Compound  Space group  Case  Functional  Remark  EA [eV]
Y3Sc2InN6  C2/m  (100) surface, 15.0 Å film  HSE06  -  2.3
KGaPo₂(100)  I4/mcm, no. 140  film 8.7 angstroms in thickness  HSE12  -  3.5
Bi₂SSeI₂  -  Te on the I site (Te_I) (site 2 of 2) in a sheet, site fraction 1/12  BLYP  doubtful  5.6
Ba2TiSe4  I4/mmm  (100) surface, 4.9 Å film  r²SCAN  -  3.5